| formula | case | method | remark | shift of the onset of the O K-edge absorption (relative to the same atom without the defect) [eV] | shift of the centroid of the O K-edge absorption (relative to the same atom without the defect) [eV] |
|---|---|---|---|---|---|
| amorphous form of InGaZnO4 | O atom (of a hydroxyl; neighbours Ga at 1.87 Å (which has 4 O), Zn at 2.09 Å (4 O), Zn at 2.09 Å (4 O); H at 1.000 Å; 1.0 Å from the defect) at interstitial H (charge +1; as a hydroxyl; nearest metals Ga at 2.5 Å, Zn at 2.5 Å, Zn at 2.5 Å, Zn at 2.6 Å and Ga at 3.0 Å) | LAK with a full core hole on r2SCAN geometries | such values missed their lab check; a learned potential made the glass | 2.40 | 1.13 |